DFT results

r2SCAN+rVV10 gives a C atom (in a molecule with no bond to the surface; bonded to 3 H and C; one of 6 alike) of intact adsorbed Mo(NtBu)2(NMe2)2 on hydroxylated α-Al2O3(0001) slab carrying 15.3 bridging OH groups per square nanometer of surface (coverage 0.73 × 10¹⁴ cm⁻²) a shortest C-H bond distance of 1.09 Å, a maximum C–H bond length of 1.10 Å, a C-C bond distance of 1.54 Å and a perpendicular height above the outermost heavy atom of the adsorbate-free substrate of 3.2 Å.
r2SCAN+rVV10 predicts that a C atom (in C6H18N3Ti; bonded to 3 H and N; one of 6 alike) of the adsorbed product of the step Ti(NMe2)4 → Ti(NMe2)3* + NMe2* on adsorbate-free Ni(111) (coverage 1.20 × 10¹⁴ cm⁻²) (remark: the product may have lower forms) has a shortest C-H bond distance of 1.09 Å, a maximum C–H bond length of 1.10 Å, an interatomic distance between bonded C and N atoms of 1.45 Å and a perpendicular height above the outermost heavy atom of the adsorbate-free substrate of 4.8 Å.
r2SCAN+rVV10 gives a C atom (in C2H6N; bonded to 3 H and N; C-N 1.46 Å) of the adsorbed product of the step Ti(NMe2)4 → Ti(NMe2)3* + NMe2* on pristine AlN (10-10) facet (coverage 1.08 × 10¹⁴ cm⁻²) (remark: the product may have lower forms) a shortest C-H bond distance of 1.08 Å, a maximum C–H bond length of 1.10 Å and a perpendicular height above the outermost heavy atom of the adsorbate-free substrate of 2.6 Å.
r2SCAN+rVV10 predicts that a C atom (bonded to 2 H, O and C; one of 4 alike) of intact adsorbed Si(OEt)4 on distorted form of the adsorbate-free c-TaN(100) surface (coverage 0.65 × 10¹⁴ cm⁻²) (remark: the thin slab distorts; the surface is metastable, as it has a lower form) has a shortest C-H bond distance of 1.09 Å, a maximum C–H bond length of 1.10 Å, an interatomic distance between bonded C and O atoms of 1.43 Å, a C-C bond distance of 1.51 Å and a perpendicular height above the outermost heavy atom of the adsorbate-free substrate of 2.5 Å.
r2SCAN+rVV10 gives a C atom (in CH3O; bonded to 3 H and O) of reacted MeOH (split into CH3O (on C) and H (on C)) on clean, symmetrically dimerized (2×1) diamond(100) surface (coverage 0.99 × 10¹⁴ cm⁻²) (remark: other products may be lower) a shortest C-H bond distance of 1.09 Å, a maximum C–H bond length of 1.10 Å, an interatomic distance between bonded C and O atoms of 1.42 Å and a perpendicular height above the outermost heavy atom of the adsorbate-free substrate of 2.3 Å.